At the DFT (PBEsol) level, hcp Zn (space group P63/mmc) shows a room-temperature resistivity of 6 μΩ·cm. Experiment gives it a resistivity of 5.9 μΩ cm (hcp, 293 K).

According to r2SCAN meta-GGA, fcc Ti (at 8 GPa) has a room-temperature resistivity of 34 μΩ·cm. In the lab, Ti (phase not stated) at ambient pressure shows a resistivity of 42 μΩ cm (293 K, pure bulk).

At the DFT (PBEsol) level, trigonal ZrTa$_2$C$_3$ (space group P$\bar{3}$m1, no. 164) shows a room-temperature resistivity of 17 μΩ·cm.

According to DFT (PBEsol), rhombohedral Ti$_2$Mo$_3$ (space group R$\bar{3}$m, no. 166) has a room-temperature resistivity of 27 μΩ·cm.